Compound & Symmetry & Theory & Result \\
\hline
HfMn & Pm-3m & r²SCAN & mean atoms-in-molecules (AIM) charge on Hf 0.93 e; mean atoms-in-molecules (AIM) charge on Mn -0.93 e \\
francium lithium cadmium telluride (FrLiCdTe2) & I-4m2, #119 & r2SCAN+rVV10 & m_e* 0.19 m₀ \\
ZnGeO3 & Pnma & r²SCAN & elastic constant C44 125 GPa; elastic constant C55 106 GPa; elastic constant C66 108 GPa \\
La2SeSF2 & P4mm, #99 & r²SCAN & occupation n_3p per S atom 4.7; occupied S 3p band center relative to the valence band maximum -1.35 eV; occupation n_2p per F atom 5.5; occupied F 2p band center relative to the valence band maximum -5.42 eV \\
lead palladium protactinium selenide (PbPdPaSe3) & P2_1/m, #11 & r2SCAN+rVV10 & electric field gradient (EFG) V_zz at lead nuclei -17.2 ×10²¹ V/m²; (V_xx − V_yy)/V_zz at the Pb site 0.67 \\
YScInGa & F-43m & r²SCAN & mean atoms-in-molecules (AIM) basin volume for Y 17.2 Å3; mean atoms-in-molecules (AIM) basin volume for Sc 13.7 Å3; mean atoms-in-molecules (AIM) basin volume for In 31.7 Å3; mean atoms-in-molecules (AIM) basin volume for Ga 28.1 Å3 \\
Rb2Ni(H2P2O7)2·2H2O & P-1, #2 & r2SCAN+U & density-of-states mass of conduction electrons 10 m₀; N_c at room temperature 8e+20 cm⁻³; splitting between the lowest CB and the next like-spin CB 0.01 eV; E_CBM(opposite spin) − E_CBM 0.62 eV; effective hole mass 12 m₀; hole DOS effective mass 11 m₀ \\
WMo3Te2Se2S4 & P3m1 & r2SCAN+rVV10 & average volume per atom 20.4 A^3/atom \\
Cr-Pt-Ga compound CrPt9Ga2 & P4/mmm, #123 & r²SCAN & occupation n_3d per Cr atom 4.9; DOS-weighted average of E − E_F over occupied Cr 3d states -2.11 eV; occupation n_5d per Pt atom 8.9; DOS-weighted average of E − E_F over occupied Pt 5d states -3.57 eV; occupation n_4s per Ga atom 1.2; DOS-weighted average of E − E_F over occupied Ga 4s states -7.05 eV \\
RuIrF6 & R-3 & r²SCAN & ratio of bulk to shear moduli (K/G) 1.96; speed of sound (longitudinal) 3.82 km/s; transverse speed of sound 2.11 km/s; Debye sound velocity v_D 2.35 km/s; Debye temperature 304 K; κ_min 0.85 W/(m K) \\
Zr-Ta-Pd compound Zr3TaPd12 & P4/mmm, #123 & r²SCAN & Zr 4d contribution to N(E_F) in states per eV per Zr atom 0.73; Ta 5d contribution to N(E_F) in states per eV per Ta atom 2.77; Pd 4d contribution to N(E_F) in states per eV per Pd atom 0.15 \\
Y-Mg-Au compound YMg2Au8 & C2/m, #12 & r²SCAN & shear modulus 27.7 GPa; E 76.9 GPa; Poisson ratio 0.39; density ρ 14.2 g/cm3; B 113 GPa; elastic anisotropy index Aᵁ 0.70 \\